First-principles data

Calculations on Ge substituting for In in InSb (P3m1) (1 in 18) with r2SCAN+D3(BJ) (remark: doubtful: it includes the strain energy of another functional's geometry) yield a substitution energy E_sub of 1.2 eV.
With PBE, we obtain for Ga substituting for Co in costibite CoSbS (Pmn21) (1 in 8) (remark: doubtful: it includes the strain energy of another functional's geometry) a substitution energy E_sub of 1.3 eV.
With PBE+D3(BJ), we obtain for substitutional phosphorus on the sulfur site in trigonal In4TeSe2S (P3m1) (1-in-4 replacement) a substitution energy E_sub of 1.6 eV.
With PBEsol, we obtain for substitutional zinc on the gallium site in trigonal Ga3Al3As3SbP2 (P31m) (1-in-9 replacement) (remark: doubtful) a substitution energy E_sub of 0.7 eV.
Calculations on substitutional bismuth on the silicon site in willemite-II silicon nitride (I-43d) (1-in-12 replacement) with PET-OMat-S (machine-learned potential) yield a substitution energy E_sub of 6.7 eV.
With MACE-MPA-0 (machine-learned potential), we obtain for substitutional niobium on the tantalum site in cubic Ta3Sn (Pm-3n) (1-in-24 replacement) a substitution energy E_sub of -0.2 eV.
With PBE+D3(BJ), we obtain for a substitutional bismuth impurity in tellurium-I (+1.2% (0001) epitaxial strain, dopant fraction 1/27) a substitution energy E_sub of -0.2 eV.
With vdW-DF-C09, we obtain for Sb substituting for Pb in PbCdTe2 (R-3m) (1 in 7) (remark: doubtful: it includes the strain energy of another functional's geometry) a substitution energy E_sub of 0.7 eV.